{"formula": "TiSi", "sg": "Pnma", "case": "0.2 at.% excess Si", "xc": "r2SCAN + dilute-defect thermodynamics", "remark": "this method missed its lab check on diffusion in compounds; uses lower magnetic states in which it wasn't relaxed", "effective activation energy at 300 °C of diffusion by the Ti antisite-vacancy pair, formation plus migration (along b) [eV]": 11.93}